[r2SCAN meta-GGA] amorphous InGaZnO4 of low density (4.75 g/cm³), Zn atom (bonded to 3 O; to 4 O without the defect; 2.59 Å from the defect) at an O vacancy holding two H (charge +2; as one H on metal and a hydroxyl; the missing O was bonded to 1 In, 1 Ga and 1 Zn; nearest metals Ga at 1.8 Å, In at 2.1 Å, Zn at 2.6 Å, Ga at 3.1 Å and Zn at 3.8 Å) (remark: not checked against measurements; a learned potential made the glass; without the cell's charged background, about 0.2 eV higher per unit of positive charge; with the core hole its sign may differ): initial-state Zn 1s binding energy relative to the average for zinc in the defect-free film = 0.34 eV, change in the atom's initial-state Zn 1s binding energy on introducing the defect = 0.86 eV